| Crystal | Space group | System | Theory | Remark | Formation energy [eV] |
|---|---|---|---|---|---|
| tetragonal ZnPt₄Mg₃ | I4/mmm | neutral Mg-on-Zn antisite, 32 atoms per supercell, pure elements as reference | HSE06 | doubtful: it includes the strain energy of another functional's geometry | -0.44 |